First-principles data

* perovskite modification of BaTiO₃, (001) film clamped to the lattice of SrMoO3, space group Cm, pseudocubic axes a ≤ b, single domain at 0 K and fixed strain: PBEsol (remark: the same calculation in r2SCAN+rVV10 missed its lab check; the cell is polar, so this may be a frozen ferroelectric's response; r2SCAN+rVV10 missed a lab check of how strain shifts anatase's soft mode) induced out-of-plane polarisation at a field of 1 MV/cm, in the softer sense 2.94 μC/cm2, electrostatic energy density stored at 1 MV/cm in the dielectrically softer direction along the film normal 1.51 J/cm³
* rutile-type TiO₂ with 1 Al on the Ti sublattice and 1 F on the O sublattice per 8-formula-unit cell, lowest arrangement found, (101) film clamped to the lattice of MoO2, space group P1, the ideal rutile cell's axes, single domain at 0 K and fixed strain: LDA (remark: the same calculation in r2SCAN+rVV10 missed its lab check; functionals disagree on how polar it is; for one orientation of the dopants; the cell is polar, so this may be a frozen ferroelectric's response; r2SCAN+rVV10 missed a lab check of how strain shifts anatase's soft mode; undoped rutile TiO2 comes out much too soft) induced out-of-plane polarisation at a field of 1 MV/cm, in the softer sense 12.53 μC/cm2, electrostatic energy density stored at 1 MV/cm in the dielectrically softer direction along the film normal 5.90 J/cm³
* rutile TiO₂ with 2 Ti replaced by Ga and 1 oxygen vacancy in a supercell of 8 formula units, lowest arrangement found, (110) film at +2% biaxial strain, space group P1, the ideal rutile cell's axes a ≤ b, single domain at 0 K and fixed strain: PBEsol (remark: the same calculation in r2SCAN+rVV10 missed its lab check; for one orientation of the dopants; the cell is polar, so this may be a frozen ferroelectric's response; r2SCAN+rVV10 missed a lab check of how strain shifts anatase's soft mode; undoped rutile TiO2 comes out much too soft) induced out-of-plane polarisation at a field of 1 MV/cm, in the softer sense 5.13 μC/cm2, electrostatic energy density stored at 1 MV/cm in the dielectrically softer direction along the film normal 2.53 J/cm³
* rutile TiO2 with 2 Al for Ti and 1 O vacancy in 8 formula units, lowest arrangement found, (110) film at -2% biaxial strain, space group Cm, the ideal rutile cell's axes a ≤ b, single domain at 0 K and fixed strain: PBEsol (remark: the same calculation in r2SCAN+rVV10 missed its lab check; r2SCAN+rVV10 missed a lab check of how strain shifts anatase's soft mode; undoped rutile TiO2 comes out much too soft) induced out-of-plane polarisation at a field of 1 MV/cm, in the softer sense 1.95 μC/cm2, electrostatic energy density stored at 1 MV/cm in the dielectrically softer direction along the film normal 0.98 J/cm³
* rutile TiO₂ with 2 Ti replaced by Al and 1 oxygen vacancy in a supercell of 16 formula units, lowest arrangement found, (101) film strained 50% of the way to the lattice of SnO2, space group P1, the ideal rutile cell's axes, single domain at 0 K and fixed strain: LDA (remark: the same calculation in r2SCAN+rVV10 missed its lab check; the rutile cell can't hold a distortion that may lower it; for one orientation of the dopants; seems to include a switch that may be irreversible; the cell is polar, so this may be a frozen ferroelectric's response; r2SCAN+rVV10 missed a lab check of how strain shifts anatase's soft mode; undoped rutile TiO2 comes out much too soft) induced out-of-plane polarisation at a field of 1 MV/cm, in the softer sense 27.80 μC/cm2, electrostatic energy density stored at 1 MV/cm in the dielectrically softer direction along the film normal 4.73 J/cm³
* rutile-phase TiO₂ containing 1 Al and 1 Ta in place of Ti atoms per 8 formula units, lowest arrangement found, (110) film at -2% biaxial strain, space group Cm, the ideal rutile cell's axes a ≤ b, single domain at 0 K and fixed strain: PBEsol (remark: the same calculation in r2SCAN+rVV10 missed its lab check; for one orientation of the dopants; the cell is polar, so this may be a frozen ferroelectric's response; r2SCAN+rVV10 missed a lab check of how strain shifts anatase's soft mode; undoped rutile TiO2 comes out much too soft) induced out-of-plane polarisation at a field of 1 MV/cm, in the softer sense 8.91 μC/cm2, electrostatic energy density stored at 1 MV/cm in the dielectrically softer direction along the film normal 4.59 J/cm³
* perovskite BaTiO3, (110) film at 0% biaxial strain, space group R3m, pseudocubic axes a ≤ b, single domain at 0 K and fixed strain: r2SCAN+rVV10 with PBEsol's Born charges and ε∞ (remark: this method missed its lab check; the cell is polar, so this may be a frozen ferroelectric's response; r2SCAN+rVV10 missed a lab check of how strain shifts anatase's soft mode) induced out-of-plane polarisation at a field of 1 MV/cm, in the softer sense 3.53 μC/cm2, electrostatic energy density stored at 1 MV/cm in the dielectrically softer direction along the film normal 1.80 J/cm³
* perovskite modification of SrTiO₃, (001) film clamped to the lattice of SrRuO3, space group Cc, pseudocubic axes a ≤ b, single domain at 0 K and fixed strain: r2SCAN+rVV10 with PBEsol's Born charges and ε∞ (remark: this method missed its lab check; functionals disagree on how polar it is; the cell is polar, so this may be a frozen ferroelectric's response; its symmetry isn't settled; r2SCAN+rVV10 missed a lab check of how strain shifts anatase's soft mode; omits the quantum motion that keeps real SrTiO3 non-polar) induced out-of-plane polarisation at a field of 1 MV/cm, in the softer sense 20.81 μC/cm2, electrostatic energy density stored at 1 MV/cm in the dielectrically softer direction along the film normal 6.14 J/cm³
* rutile TiO2 with 1 Al for Ti and 1 F for O in 8 formula units, lowest arrangement found, (110) film clamped to the lattice of SnO2, space group P1, the ideal rutile cell's axes a ≤ b, single domain at 0 K and fixed strain: LDA (remark: the same calculation in r2SCAN+rVV10 missed its lab check; the cell is polar, so this may be a frozen ferroelectric's response; r2SCAN+rVV10 missed a lab check of how strain shifts anatase's soft mode; undoped rutile TiO2 comes out much too soft) induced out-of-plane polarisation at a field of 1 MV/cm, in the softer sense 3.33 μC/cm2, electrostatic energy density stored at 1 MV/cm in the dielectrically softer direction along the film normal 1.69 J/cm³
* rutile TiO₂ with 2 Ti replaced by Sc and 1 oxygen vacancy in a supercell of 8 formula units, lowest arrangement found, (101) film clamped to the lattice of RuO2, space group P1, the ideal rutile cell's axes, single domain at 0 K and fixed strain: r2SCAN+rVV10 with PBEsol's Born charges and ε∞ (remark: this method missed its lab check; r2SCAN+rVV10 missed a lab check of how strain shifts anatase's soft mode; undoped rutile TiO2 comes out much too soft) induced out-of-plane polarisation at a field of 1 MV/cm, in the softer sense 3.73 μC/cm2, electrostatic energy density stored at 1 MV/cm in the dielectrically softer direction along the film normal 1.87 J/cm³
* rutile TiO₂ with 2 Ti replaced by Y and 1 oxygen vacancy in a supercell of 8 formula units, lowest arrangement found, (101) film clamped to the lattice of SnO2, space group P1, the ideal rutile cell's axes, single domain at 0 K and fixed strain: r2SCAN+rVV10 with PBEsol's Born charges and ε∞ (remark: this method missed its lab check; r2SCAN+rVV10 missed a lab check of how strain shifts anatase's soft mode; undoped rutile TiO2 comes out much too soft) induced out-of-plane polarisation at a field of 1 MV/cm, in the softer sense 3.42 μC/cm2, electrostatic energy density stored at 1 MV/cm in the dielectrically softer direction along the film normal 1.70 J/cm³
* perovskite modification of SrTiO₃, (110) film clamped to the lattice of SrVO3, space group Imm2, pseudocubic axes a ≤ b, single domain at 0 K and fixed strain: PBEsol (remark: the same calculation in r2SCAN+rVV10 missed its lab check; functionals disagree on whether it's polar; seems to include a switch that may be irreversible; the cell is polar, so this may be a frozen ferroelectric's response; r2SCAN+rVV10 missed a lab check of how strain shifts anatase's soft mode; omits the quantum motion that keeps real SrTiO3 non-polar) induced out-of-plane polarisation at a field of 1 MV/cm, in the softer sense 35.23 μC/cm2, electrostatic energy density stored at 1 MV/cm in the dielectrically softer direction along the film normal 4.68 J/cm³